Hartree-Fock predicts that γ-germanium(IV) nitride (Fd3̄m) (ε_[001] = +1%, uniaxial) has a volume per atom of 9.7 A^3/atom.

Experiment gives AgCd2GaS4 (orthorhombic) a density of 4.726 g/cm³ (X-ray density from lattice parameters). DFT (r2SCAN) predicts that AgCd2GaS4 (I-42m) has a cell parameter a of 5.828 Å, a length of lattice vector c of 11.04 Å, a density of 4.701 g cm⁻³, an average nearest-neighbor distance ⟨dNN⟩ of 2.385 Å and an average distance d_avg from S to the 4 nearest atoms of 2.485 Å.